Simulation summary

gas-phase reaction SiH3OCH(CH2N(CH3)2)(CH3) → CH3N(CH3)CH2C(CH3)O + SiH4 by ωB97M-V//PBE0-D3(BJ) in PySCF (remark: not checked against measurements) → 298 K enthalpy of reaction 148.0 kJ mol⁻¹
gas-phase reaction CH3CHCHCCH → CH3CHCCCH + H by rev-vdW-DF2//PBE0-D3(BJ) (remark: not checked against measurements) → 298 K enthalpy of reaction 400.3 kJ mol⁻¹
gas-phase reaction CH3CH(CH3)NHCCH → CH3CHNHCCH + CH3 by CCSD(T)//PBE0-D3(BJ) (remark: not checked against measurements) → 298 K enthalpy of reaction 351.9 kJ mol⁻¹
the gas-phase oxidative addition RhCl(PF3) + SiH4 → RhH(SiH3)Cl(PF3) by ωB97M-V//ωB97X-D3(BJ) (remark: this method missed its lab check on transition metals' reaction enthalpies) → H(products) − H(reactants) at 298 K -162.8 kJ mol⁻¹, ΔG of reaction at 100 °C and 1 bar -108.2 kJ mol⁻¹, ΔG of reaction at 200 °C and 1 bar -93.5 kJ mol⁻¹, ΔG of reaction at 300 °C and 1 bar -78.9 kJ mol⁻¹, ΔG of reaction at 400 °C and 1 bar -64.6 kJ mol⁻¹
gas-phase reaction La(iPr-fmd)3 + NH3 → La(NH2)(iPr-fmd)2 + HiPr-fmd, iPr-fmd: N,N'-diisopropylformamidinato by ωB97M(2)//PBE0-D3(BJ) (remark: not checked against measurements) → molar enthalpy of reaction, Δ_rH_m, at 298 K 117.8 kJ mol⁻¹
the gas-phase reaction Al(CH3)2Cp → Al(CH3)Cp + CH3 by CCSD(T)//PBE0-D3(BJ) (remark: not checked against measurements) → 298 K enthalpy of reaction 321.3 kJ mol⁻¹
the gas-phase reaction H2O + Si(OCH3)(OSiH3)3 → CH3OH + Si(OH)(OSiH3)3, second reactant: a molecular model of a methoxy group; surface modeled: silica by PW6B95-D3(BJ)//ωB97X-D3(BJ) (remark: not checked against measurements) → H(products) − H(reactants) at 298 K 4.7 kJ mol⁻¹
gas-phase reaction WOBr3 → WBr3 + O by r2SCAN+rVV10//PBE0-D3(BJ) (remark: not checked against measurements) → 298 K enthalpy of reaction 697.2 kJ mol⁻¹